Mo3Al (Pm-3n, #223) was studied in RPBE on rescaled r2SCAN geometries (remark: not checked against measurements), where its bulk ballistic conductance per area at 300 K (along [10-1]) equals 0.489 ×10¹⁵ S/m².

Al3Ti (I4/mmm, #139) (D0₂₂ phase) was studied in RPBE on rescaled r2SCAN geometries (remark: not checked against measurements), where its bulk ballistic conductance per area at 300 K (along [11-1]) equals 0.503 ×10¹⁵ S/m².